r2SCAN+rVV10 gives TaFe2Te3 (P21/m) an rms vibrational amplitude of Te in the a direction at 298 K of 0.097 angstrom, a root mean square displacement (RMSD) of Te along the crystallographic b axis at 298 K of 0.096 angstrom and an rms displacement of Te along c at 298 K of 0.095 angstrom.